Formula & Symmetry & System & expt. & Functional & Remark & Result \\
\hline
ScZrAu2 & Pm & (110) surface & - & DFT (r2SCAN) & - & γ_surf 1.33 J m-2 \\
Ta2OsB2 & No. 128 & - & - & r2SCAN+rVV10 & - & magnetic moment 0.00 μB/atom \\
BaGaSiH & No. 156 & (10-11)-oriented surface & - & r2SCAN+rVV10 & may be polar & γ_surf 0.89 J m-2 \\
ScGa15N16 & P3m1 & - & - & r2SCANh & - & volume 11.5 Å³ per atom \\
Ba2AuO2Br & No. 166 & (10-17)-oriented surface & - & r2SCAN+rVV10 & - & γ_surf 0.54 J m-2 \\
cristobalite-type boron phosphate & No. 82 & - & density = 2.807 g/cm³ (tetragonal, X-ray density, hydrothermally grown) & DFT (r2SCAN) & - & crystal density 2.79 g/cm^3; E_hull (compound itself excluded from the hull) -185 meV atom⁻¹; cohesive energy (E_coh) 5.97 eV atom⁻¹ \\
AlB2-type tantalum diboride & No. 191 & (10-11)-oriented surface & TaB2 (P6/mmm): work function = 4.09 eV (298 K) & r2SCAN+rVV10 & - & WF 4.51 eV \\
Zn16OS15 & No. 217 & - & - & DFT (r2SCAN) & - & volume 19.0 Å³ per atom \\